DFT results

| Compound | Space group | Method | Lowest optical phonon at the zone centre (negative if imaginary) [cm⁻¹] | Mean electronic relative permittivity | Long-wavelength refractive index (mean over directions) | Birefringence (extraordinary less ordinary index) | measured |
|---|---|---|---|---|---|---|---|
| trigonal MgS | P3m1, no. 156 | PBEsol | 19.76 | 4.118 | 2.029 | 0.007 | MgS (Fm-3m): refractive index = 2.268 (at 589 nm, 298 K); MgS (rock-salt, Fm-3m): electronic permittivity = 5.11 |